Sr4GeSe5 (I4), same cell size and shape as Ca4GeSe5
functional: HSEsol
calculated band gap: 2.21 eV

Co3K2CsSe6 (C2/m)
functional: DFT-PBEsol
energy of formation: -0.58 eV/atom

Mo5Ti3 (Fmmm)
functional: PET-MAD-S 1.6 (machine-learned potential)
volume: 15.8 Å³/atom

Mo3W (Cmmm)
functional: GAM
volume: 15.8 Å³/atom

In2BaSe4 (I422)
functional: DFT-r2SCAN
volume: 31.9 Å³/atom

Sn5SiN8 (Pm)
functional: PET-MAD-S 1.6 (machine-learned potential)
remark: doubtful: the cell and its end members may not have kept one structure
energy of mixing from Si3N4 and Sn3N4 in the P63/m structure: 79.45 meV/atom

Ti2SiMoC4 (P3m1)
functional: DFT (LDA)
calculated band gap: 0.00 eV

AgIr5 (P4/mmm)
functional: HSEsol
volume: 14.2 Å³/atom

Sr2N2Cl (C2/c)
functional: DFT-HSE06
energy of formation: -1.16 eV/atom

TiLi2TeO6 (Fm-3m)
functional: MACE-MPA-0 (machine-learned potential)
energy of formation: -1.98 eV/atom

Ga2Au2HfBa (P-6m2)
functional: DFT-PBEsol
density of states within about 0.2 eV of the Fermi level: 0.502 states/eV per atom
shear modulus (Hill average): 37.70 GPa
Young's modulus (Hill average): 98.08 GPa
elastic constant C11: 175.8 GPa
elastic constant C12: 87.93 GPa
elastic constant C13: 34.15 GPa

Cd2Hg3SSeTe3 (Cm)
functional: DFT-r2SCAN
mean distance from Cd to its 4 nearest neighbours: 2.727 Å
mean distance from Hg to its 4 nearest neighbours: 2.773 Å

OsAsSe (P21/c)
functional: PET-MAD-S 1.6 (machine-learned potential)
lowest optical phonon at the zone centre (negative if imaginary): 107.3 cm⁻¹

Ba2GaVO6 (Fm-3m)
functional: DFT-r2SCAN
energy of formation: -2.77 eV/atom

Zn2AsN3 (Cmc21)
functional: DFT-PBEsol
hole mass (harmonic mean over directions): 0.916 m_e
shear modulus (Hill average): 84.52 GPa
Young's modulus (Hill average): 216.8 GPa
Poisson's ratio (Hill average): 0.282
longitudinal speed of sound in a polycrystal: 6.817 km/s

Ga4GeP2Se (I-42m)
functional: SevenNet-0 (machine-learned potential)
bulk modulus: 56 GPa

RhCo4 (I4/m), biaxially strained by -1% in the (001) plane
functional: DFT (LDA)
density of states within about 0.2 eV of the Fermi level: 1.555 states/eV per atom
spin polarisation near the Fermi level: -34.30 %
largest spin moment on one atom: 1.649 μB

smithsonite (ZnCO3) (R-3c), -3% biaxial strain in the (11-20) plane
functional: PET-MAD-S 1.6 (machine-learned potential)
energy relative to the unstrained cell: 12.22 meV/atom
mean in-plane stress, positive in tension: -7.311 GPa

Mg3Hg2S2Te3 (Imm2)
functional: HISS
calculated smallest direct gap: 1.444 eV
hole mass (harmonic mean over directions): 0.372 m_e

GaCd2AgTe4 (I-42m), (001) biaxial strain, ε∥ = +1%, ε⊥ = 0
functional: DFT-HSE06
calculated band gap: 1.27 eV

ZnAg2SiS4 (Pc), [001] axis strained by -3%, remaining dimensions unchanged
functional: LDA+U
calculated band gap: 1.67 eV
lab value: unstrained ZnAg2SiS4 (monoclinic, Pc): band gap 3.28 eV (direct)

Pt2AgGa2 (P-3m1)
functional: DFT-HSE06
remark: without LO-TO splitting
top optical phonon: 207 cm-1

PtMoTe4 (P-3m1)
functional: rVV10
remark: doubtful: the cell is unstable against strain in DFT
elastic constant C11: 30.64 GPa
elastic constant C12: -29.14 GPa
elastic constant C13: 29.68 GPa
elastic constant C33: 45.65 GPa
elastic constant C44: 23.48 GPa

PtTe3 (P4/mmm)
functional: PET-OMAD-S (machine-learned potential)
remark: without LO-TO splitting
top optical phonon: 203 cm-1